DFT results

Calculations on rhombohedral Pb2AlTaO6 [R-3, rhombohedral] with DFT-PBEsol yield an E_form of -2.28 eV/atom. As measured, unstrained SiC (phase not stated) has a static permittivity of 10.03. Calculations on 2H-SiC [P63mc, hexagonal] (+4.5% shear strain between [11-20] and [1-100]) with DFT-r2SCAN yield a static dielectric constant of 10.0. Calculations on orthorhombic RuIrO4 [Cmmm, orthorhombic] with DFT-r2SCAN yield a V/N of 10.5 Å^3/atom. Experimentally, unstrained Sr2Nb2O7 (phase not stated) has a band gap of 3.9 eV (indirect, with tail to 3.4 eV, photoelectrolysis quantum efficiency). With vdW-DF-cx, we obtain for monoclinic Sr2Nb2O7 [C2/m, monoclinic] (on the lattice of Ca2Nb2O7) a computed energy gap of 4.04 eV. Calculations on orthorhombic TiSi3C4 [Pmm2, orthorhombic] with r²SCAN+D3(BJ)-ATM yield a computed energy gap of 1.58 eV. Calculations on tetragonal ZnInGaSe4 [I-4, tetragonal] with DFT-HSE06 yield a computed energy gap of 1.94 eV. With WC, we obtain for orthorhombic SrZnInGe2 [Imm2, orthorhombic] a computed energy gap of 0.00 eV. Measurements on unstrained Mg3V2O8 (Cmce) find an optical gap of 3.85 eV (fundamental absorption boundary, optical absorption). With DFT-HSE06, we obtain for orthorhombic Mg3V2O8 [Cmce, orthorhombic] (+0.5% biaxial strain in the (100) plane) a computed smallest direct gap of 4.962 eV.